TiMn3Ga2C2 [P3m1]
functional: r2SCAN
magnetic moment on the titanium atom: 0.15 μ_B

Mg8Ni [I4/mmm]
functional: r2SCAN
enthalpy of formation: 0.02 eV atom⁻¹

Ba5LaO6 [C2/m]
functional: r2SCAN
5p orbital population per Ba atom (occupied states): 5.8
barium 5p band centre (filled states only, Fermi level at zero): -14.02 eV
5d orbital population per La atom (occupied states): 1.4
lanthanum 5d band centre (filled states only, Fermi level at zero): -4.27 eV
4f orbital population per La atom (occupied states): 0.2
lanthanum 4f band centre (filled states only, Fermi level at zero): -3.86 eV

SiP [R3m]
functional: r²SCAN+rVV10
hole effective mass mh* in the (001) plane: 1.9 m₀
hole eff. mass (c direction): 0.17 m₀

Sr2PtZn [P21/m]
functional: r2SCAN
Sr 4d partial density of states at the Fermi level per eV per Sr atom: 0.62
Pt 5d partial density of states at the Fermi level per eV per Pt atom: 0.17
Zn 3d partial density of states at the Fermi level per eV per Zn atom: 0.007

Sr2MnCrO6 [Fm-3m]
functional: r²SCAN+U
density of states at the Fermi level: 0.19 per eV per atom

Ba2Pd3Ge5 [Ibam]
functional: r2SCAN
4p orbital population per Ge atom (occupied states): 2.9
germanium 4p band centre (filled states only, Fermi level at zero): -2.96 eV

Sr2SnGeTe4 [P2/m]
functional: r²SCAN+rVV10
calculated E_gap: 1.42 eV